Computed values

* amorphous SiO₂ film on amorphous InGaZnO₄, O atom (bonded to 1 H at 0.98 Å, 1 Ga at 1.85 Å and 1 In at 2.29 Å; bonded to the added H; 2.0 Å into the amorphous InGaZnO4 from the interface) at an O vacancy with added H (charge +3; 1.2 Å into the amorphous InGaZnO4 from the interface) in a stack: PBEsol ΔSCF on HSE06 geometries (remark: atoms' shifts narrowly missed their lab check; one small model of the interface; includes a wider rearrangement of the stack; atoms move off their sites; the passivant doesn't stay bonded at the defect) core-level O 1s binding-energy shift (relative to the mean line inside the amorphous InGaZnO4 without the defect) 1.55 eV, initial-state part of the O 1s shift (relative to the mean line inside the amorphous InGaZnO4 without the defect) 0.69 eV, final-state (screening) part of the O 1s shift (relative to the mean line inside the amorphous InGaZnO4 without the defect) 0.86 eV